RPBE on rescaled rev-vdW-DF2 geometries run on interstitial F atom beneath the Ru(0001) surface, 1.7 F atoms/nm², lowest-energy site 2.15–4.3 Å below the surface (remark: the same calculation in rev-vdW-DF2 missed its lab check on pure metals) finished: absorption energy E_abs of F referenced to HF(g) − 1/2 H2(g) (negative when exothermic) = 6.29 eV, energy with respect to surface-adsorbed F = 6.43 eV
RPBE on rescaled rev-vdW-DF2 geometries run on subsurface interstitial H under the Cu(110) surface, 1.8 H atoms/nm², most stable site 2.15 to 4.3 Å deep (remark: the same calculation in rev-vdW-DF2 missed its lab check on pure metals) finished: ΔE_abs for ½ H2(g) → H(abs) (exothermic negative) = 0.61 eV, energy with respect to surface-adsorbed H = 0.56 eV